Computed values

At the ωB97M-V/SMD//B3LYP-D4 level, the aqueous cleavage of the Si-N bond of Si(CH3)2(NH2)-NHSiH3 (a cluster model of SiCN) by F⁻ (3 further explicit waters, etchant at 1 mol/L, associative path) (remark: this method missed its lab check) shows a G(reactant complex) − G(separated reactants) at 25 °C of 22.8 kJ mol⁻¹, a free energy of the Si–F bond-forming transition state TS1 relative to the isolated reactants at 25 °C of 87.1 kJ mol⁻¹, a free energy ΔG of the reaction intermediate referenced to infinitely separated reactants (adduct, 25 °C) of 79.7 kJ mol⁻¹, a ΔG‡ of the second TS (Si–N scission with H transfer, 25 °C) measured from the separated reactants of 97.5 kJ mol⁻¹ and a product-complex free energy at 25 °C, referenced to the free reactants of 54.0 kJ mol⁻¹.
At the r2SCAN+rVV10 on rev-vdW-DF2 geometries level, an ordered monolayer of the carboxylic acid C12H24O2 (R-COOH → RCOO* + ½ H2, R = undecyl) on (0001) face of bare cobalt (coverage 3.81 molecules nm⁻², 1 per surface cell) (remark: not checked against measurements) shows a reaction energy per molecule relative to the uncoated surface and gas-phase molecules (negative = favorable) of -1.94 eV and a work function of the bare surface of 5.12 eV.
According to ωB97M-V//ωB97X-D3(BJ), gas-phase fragmentation of the InH2Cl⁻ anion to H⁻ and neutral InHCl (remark: not checked against measurements) has a D(0 K) of 3.24 eV.
At the B3LYP-D4/C-PCM with no outer waters level, [Cu(C2H2N3)(H2O)] in aqueous solution (linear, singlet, ligand bound by 1 ring N; ligand, in any protonation state: 1,2,3-triazole) shows an O–H distance for the bond involving the most positive hydrogen atom of 0.973 Å, a ZPE correction of 191.8 kJ mol⁻¹ and a CN_Cu of 2.
At the r2SCAN+rVV10 level, anatase TiO2 with 4 interstitial H and 1 Ti vacancy in 8 formula units (lowest arrangement found, stress-free) (remark: this method missed its lab check; these methods wrongly put other TiO2 phases below rutile) shows an E − E_rutile of 14.5 meV per formula unit.
At the LAK on r2SCAN geometries level, an O atom (bonded to 1 In, 1 Ga and 1 Zn; 2.93 Å from the defect) at interstitial H (charge +1; as a hydroxyl; nearest metals Ga at 2.4 Å, In at 2.6 Å, In at 2.9 Å, Zn at 3.0 Å and Ga at 3.1 Å) in amorphous In-Ga-Zn-O (In:Ga:Zn = 2:3:1) (remark: such values missed their lab check; a learned potential made the glass; includes a lasting rearrangement of the glass) shows a NQCC C_Q for ¹⁷O of 5.14 MHz.
According to ωB97M-V//ωB97X-D3(BJ), gaseous LaH(OMe)2 (name: hydridodimethoxolanthanum) has an E(cation, rearranged minimum) − E(cation, neutral geometry) of -1.60 eV and an anion relaxation energy (E_relaxed − E_neutral geometry) of -0.03 eV.
According to HSE06 on r2SCAN geometries, interstitial Cu at the 90° Shockley partial in Ge [Fd-3m] (Burgers vector 1/6⟨112⟩, line along ⟨110⟩, glide plane (111), core structure: glide set, with the double-period reconstruction, one defect per 16.1 Å of line) (remark: the same calculation in r2SCAN missed its lab check in Si; an electronic state is unsure) has a defect–dislocation interaction energy at EF = Eg/2 above the VBM, attraction counted as positive, charge -1 at the core and +1 in bulk of 0.51 eV and a binding energy to the dislocation in charge state +1 (positive = attractive) of 0.49 eV.
According to r2SCAN meta-GGA, W replacing Hf (WHf) in ZrHfO4 [Pc] (μ_tot(q = +1) = 1 μB, μ_tot(q = 0) = 2 μB) (remark: the host also self-traps holes; such values missed their lab check) has an emission linewidth at 0 K for hole capture by the 0 charge state of 0.52 eV.
At the HSE06 ΔSCF on r2SCAN geometries level, a Ga atom (neighbours O at 1.83, 1.86, 1.87 and 1.93 Å; nearest metal Zn at 2.96 Å; 3.72 Å from the defect) at an O vacancy (charge +2; the missing O was bonded to 1 In and 2 Ga; nearest metals Ga at 1.9 Å, Ga at 2.0 Å, In at 2.6 Å, In at 3.0 Å and Zn at 3.5 Å) in amorphous InGaZnO4 with a low mass density of 5.24 g cm⁻³ (remark: not checked against measurements; a learned potential made the glass; without the cell's charged background, about 0.2 eV higher per unit of positive charge) shows a core-electron binding energy shift ΔCEBE of Ga 2p from the Ga mean in the defect-free film of 0.66 eV.
At the transition-state theory on rev-vdW-DF2//r2SCAN+rVV10 level, the reaction Ta(NMe2)5 → C10H29N5Ta* + H* (by C-H scission; Ta(NMe2)5 = pentakis(dimethylamido)tantalum) at a full inhibitor layer of (dimethylamino)trimethylsilane (bound by SiMe3(NMe2) → SiC5H14N* + ½ H2; 1.9 per nm²) on bare Ru(0001) (1.57 nm² cell, gas at 10 Pa) (remark: not checked against measurements; an unconfirmed saddle; the inhibitors move aside, over an unknown barrier; with estimated vibrations) shows an Arrhenius activation energy Ea with the adsorbed state as initial state, T = 250 °C of 0.60 eV, a decadic logarithm of the rate coefficient in s⁻¹ for reaction out of the adsorbed state at 250 °C of 3.8 and a log10 of the probability of reaction per gas-surface collision at 250 °C of -12.7.
According to RPBE-D3//r2SCAN+rVV10, SiMe3(OMe) adsorbed on α-quartz SiO2(0001) with 9.7 geminal silanols per nm² (intact molecule, surface coverage 0.70 nm^-2) (remark: the same calculation in r2SCAN+rVV10 missed its lab check) has an E_ads (negative for stable adsorption) of -0.56 eV.
At the r2SCAN+rVV10 level, AlHMe2 adsorbed on bare RuAl(110) (coverage 1.00 per nm², reacted: split into AlC2H6 (on Ru) and H (on Ru), 1 Al-H bond opened) (remark: this method missed its lab check; counts from the monomer, though the vapour can be largely dimers; other products may be lower) shows an energy of reactive adsorption from the gas phase, negative for exothermic adsorption of -3.36 eV.
At the transition-state theory on r2SCAN+rVV10 level, the reaction Na-O + H2O → Na-OH + H-O of one molecule with one Na-O bond in Na2Si2O5 (amorphous) (at one 2.2 Å bond picked for a low transition state and for a low product, with the attacked Na bonded to 3 O, and the leaving O to 1 Si and 2 Na at angles of 87° and 145° to the bond) (remark: not checked against measurements; a learned potential made the glass; other bonds change too; the search is unsure in glasses with a metal; rough, as the saddle's unstable mode wasn't resolved; the product is barely a minimum; no tunnelling or back reaction) shows a log10 of the rate constant in s⁻¹ from the pre-reaction complex at 400 °C of 10.7, a log10 per-bond rate (s⁻¹, equilibrated with 1 bar of gas, 400 °C) of 10.7, a log10 of the rate constant in s⁻¹ from the pre-reaction complex at 900 °C of 11.6 and a log10 per-bond rate (s⁻¹, equilibrated with 1 bar of gas, 900 °C) of 9.2.
At the r2SCAN+rVV10 + transition-state theory with a kT/h prefactor level, a threefold-coordinated Si atom bonded to two Si and one O near the interface in HfO2 on Si(001) with a nitrided SiO2 interlayer (0.4 Å into the Si from interface 4, the lower (001) face of Si against SiO2, total charge 0, reaction: Si• + H2 → Si-H + H) (remark: one path at one site in one model; the released atom ends up bonded, not free; more than one step, with one saddle converged; the same calculation in HSE06 missed its lab check) shows a common logarithm of the forward rate coefficient in s⁻¹, with zero-point correction, at 125 °C of 2.1 and a common logarithm of the forward rate coefficient in s⁻¹, with zero-point correction, at 400 °C of 6.8.
At the transition-state theory on r2SCAN+rVV10 level, the reaction Si-CH3 + HF → Si-F + CH4 of one molecule with one Si-CH3 bond in organosilicate glass (SiCOH) with one methyl group to three Si (modelled as Si30C10O55H30) (at one 1.83 Å bond picked for a low product, with the attacked Si bonded to 3 O and 1 C, and the leaving C to 3 H and 1 Si at angles of 110°, 111° and 112° to the bond) (remark: not checked against measurements; the glass is a bond-switching model; no tunnelling or back reaction) shows a pre-exponential factor including the ZPE term at 25 °C (log10 of the value in s⁻¹) of 14.4, a log10 of the rate constant in s⁻¹ from the pre-reaction complex at 400 °C of 3.0, a log10 per-bond rate (s⁻¹, equilibrated with 1 bar of gas, 400 °C) of -3.7, a pre-exponential factor including the ZPE term at 400 °C (log10 of the value in s⁻¹) of 13.3, a log10 of the rate constant in s⁻¹ from the pre-reaction complex at 900 °C of 7.1 and a log10 per-bond rate (s⁻¹, equilibrated with 1 bar of gas, 900 °C) of 0.2.
At the r2SCAN+rVV10//rev-vdW-DF2 level, MoO2Cl2* on Si-terminated t-MoSi2(112) (remark: the same calculation in rev-vdW-DF2 missed its lab check; some starts fell apart, so it may be short-lived) shows an adsorption energy (negative values indicate binding) of -3.25 eV and a formation energy ΔEf with respect to solid molybdenum and gaseous HCl, H2O and H2 of -3.57 eV.
According to HSE06 ΔSCF on r2SCAN+rVV10 geometries, a surface Hf atom (bonded to 6 O, and to S of the adsorbate; 2.0 Å below the adsorbate-free surface's top heavy atom; one of 2 alike) beside the adsorbed product of the step OH* + EtSH → SEt* + H2O on hydroxylated monoclinic HfO2(-111), with 2.3 terminal OH and 2.3 bridging OH per nm² (coverage 0.76 per nm²) (remark: its lab check passed, but had no case like this; its calibration, in a metal, may not carry over; the product may have lower forms; less sure for a transition metal in a compound) has a Hf 4f7/2 binding energy (referenced to the vacuum level of the adsorbate-free surface, calibrated to one measured line) of 21.29 eV.
At the rev-vdW-DF2 level, SiIOC(CH3)(CHC(CH3)(O))/IrSi(011) (Si-terminated, cell axes b < a < c) (remark: this method missed its lab check) shows a formation energy with respect to gaseous CH4, H2O, SiH4, HI and H2 of 0.73 eV.
At the r2SCAN meta-GGA level, an O atom (bonded to 3 In; to 3 In and 1 Ga without the defect; 3.53 Å from the defect) at interstitial H (charge -1; as a hydroxyl; nearest metals In at 2.6 Å, In at 2.7 Å, In at 2.9 Å, In at 2.9 Å and Ga at 3.2 Å) in amorphous In-Ga-Zn-O (In:Ga:Zn = 3:2:1) (remark: not checked against measurements; a learned potential made the glass; it may ionize in a larger cell; metals trap two of the electrons, and in HSE06 such forms are almost never as stable as charge +1; without the cell's charged background, about 0.2 eV higher per unit of positive charge; with the core hole its sign may differ) shows an initial-state O 1s core-level binding energy shift relative to the O average in the defect-free film of -0.46 eV and an initial-state contribution to the O 1s binding energy shift, referenced to the same atom with no defect present of -0.15 eV.
At the PBEsol + Boltzmann transport with a constant mean free path level, LiCaSi2 [Pnma] (r2SCAN structure, axes b < a < c) (remark: the same calculation in r2SCAN missed its lab check; so anisotropic that a polycrystal's value can lie far from the mean) shows a single-band carrier concentration at 295 K from the absolute value of the mean RH of 1.05 ×10²² cm⁻³ and a μH/λ at 295 K (mean free path λ in nm) of 2.25 cm²/Vs.
According to DD-PBE0, an O vacancy in amorphous In-Ga-Zn oxide (In:Ga:Zn = 4:1:1) (174-atom sample no. 6) (remark: a learned potential made the glass; not checked against measurements) has an effective long-range hopping barrier with the deepest site as energy zero, charge +2 of 1.13 eV.
According to B3LYP-D4/C-PCM, the first-formed intermediate in the aqueous reaction of OH⁻ with the GeO2 model cluster GeCl3-OGeH3 that breaks the germanium–oxygen bond (3 further explicit waters, etchant at 1 mol/L, associative path; at this point: adduct) has a Ge–O(leaving group) distance of 1.777 Å.
At the ωB97M-V//ωB97X-D3(BJ) level, SiI4⁺(g) dissociating from its rearranged geometry to SiI3⁺(g) and I(g) (remark: not checked against measurements) shows a D(0 K) of 0.84 eV.